First-principles data

C14H10N2O [P-1, no. 2] by r2SCAN+rVV10 => average volume per atom 10 Å³/atom